DFT results

When SrSb2O2S2 (P-1) is calculated with r2SCAN+rVV10 with independent particles and HSE06's gap, the high-frequency dielectric constant ε∞ in the independent-particle approximation is 8.52, the spread in the absorption edge across light polarizations is 0.49 eV, the photovoltaic efficiency limit for an absorber thickness of 500 nm is 21.6 % and the absorption coefficient at 589 nm is 2.62 per μm.
When YHTe (P-6m2) is calculated with r2SCAN+rVV10, the mean atomic volume is 19.4 Å³ per atom.
When Ba3CaNb2O9 (P-3m1) is calculated with r2SCAN, the calculated Eg^dir is 3.44 eV.
We ran r2SCAN+rVV10 on Rb3Al4SbBr12 (I23) and found that its ω_max(Γ) without LO-TO splitting is 398 1/cm, its frequency of the most intense Raman mode in the 120–400 cm⁻¹ range is 173 1/cm, its absolute Raman efficiency of the dominant line in the 120–400 cm⁻¹ window is 258.6 10⁻⁹ per cm and steradian, its Raman efficiency summed over all non-longitudinal modes between 120 and 400 cm⁻¹ is 278.2 10⁻⁹ per cm and steradian and its fraction of the full spectrum's integrated Raman intensity due to the strongest line from 120 to 400 cm⁻¹ is 43 %.
We ran r2SCAN on Ba2Cd3P (P-3m1) and found that its energy relative to competing phases is 49 meV/atom and its DOS at EF is 0.30 per eV per atom.
When langasite-type La3Ga5SnO14 is calculated with DD-r2SCANH with spin-orbit coupling, the difference between the lowest direct and fundamental band gaps (E_dir − Eg) in DD-r2SCANH is 0.09 eV.
When TaW4SiB2 (I4/mcm) is calculated with r2SCAN, the calculated band gap is 0.00 eV.
When CsGe2SiP3 (Pmc21) is calculated with r2SCAN+rVV10, the wavenumber of the lowest optical phonon at the Γ point is 24 1/cm and the maximum zone-center phonon frequency with LO-TO splitting is 514 1/cm.
We ran DD-r2SCANH with spin-orbit coupling on Sb2(AsO4)(PO4) (P-1) and found that its difference between the lowest direct and fundamental band gaps (E_dir − Eg) in DD-r2SCANH is 0.37 eV.
When LuScS3 (Pmmn) is calculated with HSE06, the calculated Eg^dir is 2.24 eV.
We ran r2SCAN+rVV10 on cotunnite-type PbBr2 and found that its me* is 0.79 mₑ.
We ran PBEsol, at 300 K with vibrations on Li2TiWO6 (R3) and found that its PBEsol volume at 300 K including vibrational effects is 10.14 Å³ per atom.